First-principles data

CaRuCdH$_6$ [Cm, #8] by PBEsol+DMFT -> highest long-lived on-site d-electron moment in the paramagnetic (PM) phase 0.014 μB, instantaneous d-shell moment (maximum over sites) 1.231 μB
MoPd$_4$ [R$\bar{3}$m, #166] by BEEF-vdW -> mean density of states in a window of roughly ±0.2 eV centred on E$_F$ 1.381 states/eV per atom
Li<sub>2</sub>LuSe<sub>4</sub>Y [P2/m] by GGA-PBEsol -> calculated band-gap energy 1.36 eV
BeSnGe$_2$P$_4$ [I$\bar{4}$, #82] by r²SCAN (remark: without LO-TO splitting) -> ω$_{max}$(Γ) 522 cm^-1